Computed values

| Compound | Symmetry | Case | Theory | Remark | Result |
|---|---|---|---|---|---|
| the gas-phase ion-pair formation e⁻ + TaOCl2 → TaCl2⁺ + O⁻ + e⁻ | - | - | ωB97M-V//ωB97X-D3(BJ) | not checked against measurements | reaction threshold energy from thermochemistry at 0 K 14.29 eV |
| clean (111) surface of rhodium | - | C atom (in C10H10Co2O4; bonded to O and Co, and to Rh of the surface) of reacted dicobalt hexacarbonyl tert-butylacetylene (split into C10H10Co2O4 (on Rh) and 2 × CO (on Rh)), adsorbate coverage of 1.01 per nm² | RPBE ΔSCF on r²SCAN+rVV10 geometries | not checked against measurements; other products may be lower | core-level C 1s binding-energy shift (relative to C bonded to O and Co in gaseous CCTBA, after adding the adsorbate-free surface's work function) -2.73 eV |
| a-SiO₂ with OH:Si = 1:6 (Si₃₆O₇₅H₆ cell) | - | one CH4 molecule, at rest in the lowest-energy site of one cell, centered 3.14 Å from the nearest atom of the pristine glass, shortest contact H–O 2.69 Å | r²SCAN+rVV10 | the glass is a bond-switching model | ω_harm of the guest (7th highest mode, fixed host) 1310 cm-1; ω_harm of the guest (8th highest mode, fixed host) 1310 cm-1; ω_harm of the guest (9th highest mode, fixed host) 1310 cm-1; ω_harm of the guest (10th highest mode, fixed host) 200 cm-1; ω_harm of the guest (11th highest mode, fixed host) 160 cm-1; ω_harm of the guest (12th highest mode, fixed host) 120 cm-1 |
| beta-silicon nitride | - | C substituting for Si (CSi), charge -3, spin 1/2, about C1 symmetry, nucleus: Si with 4 N at 1.72 to 1.74 Å, 2.51 Å from the atom with the most spin | PBEsol on HSE06 geometries | this charge is never the stable one; the isotropic part lacks core polarization | isotropic hyperfine constant a(²⁹Si) -9.44 MHz; anisotropic part b of the silicon-29 hyperfine interaction (where A∥ = a + 2b) -0.94 MHz |
| GaN (wurtzite), Mg content 16.7% and Hf content 16.7% of cation sites | - | (0001) thin film under +2% biaxial strain, one quasirandom Ga₃₂Mg₈Hf₈N₄₈ supercell | r²SCAN+rVV10 | not checked against measurements | piezoelectric coupling coefficient kt^2 17.9 % |
| cerium-doped Hf₀.₅Zr₀.₅O₂ in the polar Pca2_1 phase, Ce on 12.5% of cation sites | - | fully relaxed Hf₁₄Zr₁₄Ce₄O₆₄ supercell, one special quasi-random structure | r²SCAN+rVV10 | - | cell volume divided by the number of cation sites 34.50 Å3; average polar anion displacement relative to the fluorite structure 0.267 angstrom |
| amorphous SiOₓ with x = 1.75 (modelled as Si40O70) | - | reaction Si-Si + HF → Si-F + H-Si of one molecule with one Si-Si bond, mean over 3 typical bonds | rev-vdW-DF2 on r²SCAN+rVV10 geometries | the same calculation in r2SCAN+rVV10 missed its lab check on reaction energies; the glass is a bond-switching model; many such bonds gave no path | E(product) − E(empty glass) − E(free molecule) -0.68 eV |
| complexation equilibrium [Zn(H₂O)₆]²⁺ + HPO₄²⁻ ⇌ [Zn(HPO₄)(H₂O)₅] + H₂O in water | - | ligand, in any protonation state: phosphate | ωB97M-V/C-PCM//B3LYP-D4 with no outer waters | the same calculation in ωB97M-V/SMD missed its lab check | log10 of the complex formation constant at 25 °C 21.1 |
| an extra Au atom in amorphous Zr61Ni39 | - | relaxed from the largest voids, mean over sites | RPBE on r²SCAN geometries | the same calculation in r2SCAN missed its lab check; a learned potential made the glass; single hops understate the barrier to diffusion | lowest barrier for a single hop 0.86 eV |
| β-Ga2O3 | C2/m | N on O's site next to a vacancy of O, charge 0, spin 1/2, on the O site with 3 Ga at a mean 1.91 Å and the O site with 4 Ga at a mean 2.01 Å, about Cs symmetry, nucleus: Ga with 3 O at 1.85 to 1.88 Å, with the most spin | hybrid DFT (HSE06) | this charge is never the stable one | ⁶⁹Ga nuclear quadrupole coupling eQV_zz/h 16.4 MHz; asymmetry of the EFG tensor 0.56; site spin magnetisation (Voronoi-cell integration) 0.491 electrons; site-projected net spin of s character (PAW sphere) 0.134 electrons; atomic p spin population ρp (PAW sphere) 0.126 electrons; d contribution to the site's PAW-sphere spin magnetisation 0.006 electrons |
| SiH_ads → H_ads + Si_ads on the (111) surface of molybdenum | - | - | optB88-vdW//rev-vdW-DF2 | not checked against measurements | reaction energy relative to isolated adsorbed species, without coadsorbate interactions -0.44 eV |
| B–Mo pair (neutral atoms, isolated) | - | state: lowest found, energy reference: free atoms | scalar-relativistic PBE0 | not checked against measurements | pair interaction energy at an interatomic distance of 1.5 Å -0.299 eV; pair interaction energy at an interatomic distance of 1.6 Å -1.300 eV |